| Compound | Symmetry | System | Theory | Remark | Result |
|---|---|---|---|---|---|
| Ta₂Ir₅RuGe₄ | No. 139 | +0.8% (001) biaxial strain | HSE06 | - | DOS near EF (about ±0.4 eV) 0.296 states/eV per atom; strain energy Es 2.903 meV/atom; mean in-plane normal stress in the tension-positive convention 3.797 GPa |
| WMo2CrC4 | Pmm2 | Pmm2 order with 44% unlike pairs | LDA | - | DOS near EF (about ±0.4 eV) 0.261 states/eV per atom |
| ZrMoSi₂C₄ | No. 156 | P3m1 atomic arrangement with 30% mixed pairs | r²SCAN | doubtful: the average over energy may be far from the value at the Fermi level itself, and can even change the other way | DOS near EF (about ±0.4 eV) 0.326 states/eV per atom |
| CaUSi₄ | No. 119 | - | PBEsol | - | DOS near EF (about ±0.4 eV) 1.166 states/eV per atom; spin polarization near the Fermi level 37.13 %; max. atomic spin moment ms 1.626 Bohr magnetons; ΔE relative to the Pmma configuration 11.46 meV/atom |
| CoIn₂ | No. 70 | at 7.5 GPa | HLE17 | - | DOS near EF (about ±0.4 eV) 0.756 states/eV per atom |
| Mg4Bi3SbO14 | C2/m | - | PBEsol | - | DOS near EF (about ±0.4 eV) 0.247 states/eV per atom |
| Hf₂NiSi₃ | No. 69 | - | r²SCAN | - | DOS near EF (about ±0.4 eV) 0.238 states/eV per atom |
| Ga₃Al₃N₅P | No. 25 | uniaxially strained by -1.5% along [010] | r2SCAN-L | doubtful: the average over energy may be far from the value at the Fermi level itself, and can even change the other way | DOS near EF (about ±0.4 eV) 0.035 states/eV per atom |